DFT results

transition-state theory on r2SCAN+rVV10 predicts that MoO2Cl2 adsorbed on a full inhibitor layer of (dimethylamino)trimethylsilane (bound by SiMe3(NMe2) + H* → SiC3H9* + C2H7N; 2.7 per nm²), less one molecule per cell, on amorphous WO3 with 4.1 OH per nm² (a model of tungsten's native oxide) (1.46 nm² cell) (remark: not checked against measurements; one patch of a glass that a learned potential made; with estimated vibrations) has an Arrhenius activation energy for molecular desorption (400 °C) of 0.73 eV, a log10(ν_des / s⁻¹) for desorption of the intact molecule at 400 °C of 18.0, a common logarithm of k_des in s⁻¹ for the molecularly adsorbed species leaving intact at 250 °C of 10.9 and a common logarithm of k_des in s⁻¹ for the molecularly adsorbed species leaving intact at 400 °C of 12.5.

HSE06 on r2SCAN geometries predicts that an O atom (bonded to 3 In and 1 Zn; 3.63 Å from the defect) at an O vacancy (charge +2; the missing O was bonded to 1 In and 4 Zn; nearest metals Zn at 2.0 Å, Zn at 2.0 Å, In at 2.3 Å, Zn at 2.8 Å and Zn at 2.9 Å) in In-Zn-O in the amorphous phase (In:Zn at. ratio 1:3) (remark: such values missed their lab check; a learned potential made the glass; the sign means little, as η is near 1) has a C_Q(¹⁷O) of 1.76 MHz.

PBEsol on HSE06 geometries predicts that Co_Hf in monoclinic hafnium oxide (charge +2, spin 3/2, about C1 symmetry, nucleus: O with 1 Co at 1.93 Å and 3 Hf at 2.22 to 2.67 Å, 1.93 Å from the atom with the most spin) (remark: a lower, rearranged state exists; the ground state is unsure; another electronic state than HSE06's) has an isotropic ¹⁷O hyperfine constant A_iso of -5.96 MHz, a ¹⁷O anisotropic hfi parameter (A∥ − a)/2 of -6.34 MHz, an e²qQ/h for ¹⁷O of -3.75 MHz and a Voronoi atomic spin population ρ of 0.200 electrons.

rev-vdW-DF2 predicts that NO adsorbed on the Ni (111) facet has a shortest N–Ni bond length between adsorbate and surface of 1.86 Å and a N–O bond length in the adsorbate of 1.21 Å.

r²SCAN predicts that an O atom (bonded to 1 In, 1 Ga and 1 Zn; 2.67 Å from the defect) at an O vacancy holding one H (charge -1; as H on metal; the missing O was bonded to 2 In and 2 Zn; nearest metals Zn at 1.7 Å, Zn at 1.9 Å, In at 2.7 Å, In at 2.7 Å and Ga at 3.2 Å) in melt-quenched amorphous InGaZnO₄ (quench rate 270 K/ps) (remark: such values missed their lab check; a learned potential made the glass; metals trap two of the electrons, and in HSE06 such forms are almost never as stable as charge +1; includes a lasting rearrangement of the glass) has a C_Q(¹⁷O) of 2.65 MHz and an asymmetry parameter η of the electric field gradient tensor of 0.61.

transition-state theory on r2SCAN-D4//PBE0-D3(BJ) predicts that the gas-phase reaction SiPh(OMe)3 + H2O → SiPh(OH)(OMe)2 + MeOH (remark: not checked against measurements; the barrier from the reactants' complex may be much higher) has a log10 k_eff (s⁻¹) per molecule at 100 Pa co-reactant pressure and 200 °C of -8.3, a log10 k_eff (s⁻¹) per molecule at 100 Pa co-reactant pressure and 300 °C of -6.6 and a log10 k_eff (s⁻¹) per molecule at 100 Pa co-reactant pressure and 400 °C of -5.4.

rev-vdW-DF2 gives adsorbed CH₃CH(CH₃)NCHCHNH on Ni/Si-terminated NiSi(111) (remark: this method missed its lab check on binding energies; the surface itself rearranges) a ΔG_ads (harmonic approximation, 200 °C, 10 Pa) of -2.01 eV, a ΔG_ads (harmonic approximation, 300 °C, 10 Pa) of -1.68 eV and a ΔG_ads (harmonic approximation, 400 °C, 10 Pa) of -1.35 eV.

r²SCAN gives Zn on La's site in hexagonal La2O3 [P-3m1] (net spin 1 μB at charge -2 and 0 μB at charge -3) (remark: one charge is never the lowest (negative U); such energies were too low in their lab check) a vertical electron photoionization energy of the defect in charge state -3 of 2.03 eV.

rev-vdW-DF2 gives PH₂(a) → PH(a) + H(a) on the Al-terminated (100) face of RuAl (remark: not checked against measurements) a ΔE_rxn (species adsorbed separately) of 0.01 eV.

r²SCAN predicts that Zr segregant at the Ta-terminated Cu(111)/WC-type TaN(0001) coincidence interface (one solute atom per 0.66 nm², matched at 4:3 surface cells, rotated by 30°, TaN strained by -0.6% and -0.6%) (remark: this method missed its lab check; an idealized interface, with no sites tried inside the TaN; the host has moments that may be an artifact; the conductor would break within itself first) has a Rice-Wang ΔW_sep per solute, solute retained on the cleaved TaN surface (< 0 embrittling) of -0.42 eV and a change in ideal work of separation per unit area on solute segregation, solute remaining on the TaN surface of -0.10 J/m².

RPBE//r2SCAN+rVV10 predicts that the reaction GeH4(g) + Cl* → H* + GeH3Cl(g) (exchange with a surface group; the two bonds swap partners) at a surface Si atom on Cl-covered Si(111) (1.15 nm² cell) (remark: not checked against measurements) has an activation barrier from the adsorbed state of 2.64 eV, a transition state energy with respect to the isolated reactants of 2.71 eV, a reverse barrier from the adsorbed products of 2.68 eV and an energetic span δE, max(Ej − Ei) with state j after state i, desorption included of 2.71 eV.

ωB97M-V//ωB97X-D3(BJ) predicts that the gas-phase reaction YCl₂Br⁻ → YClBr⁻ + Cl (remark: not checked against measurements) has an energy change on dissociation at 0 K of 5.21 eV.